{"compound": "Ag2Ga2S3Te", "space_group": "C2", "system": "biaxially strained by -1.5% in the (001) plane", "method": "DFT (PBEsol)", "strain energy [meV per atom]": 2.331, "average in-plane stress (σ_xx + σ_yy)/2 (tensile > 0) [GPa]": -1.084}
{"compound": "Sr2PdPtPb6", "space_group": "Amm2", "method": "PET-OMAD-S (machine-learned potential)", "E_f [eV atom⁻¹]": -0.37}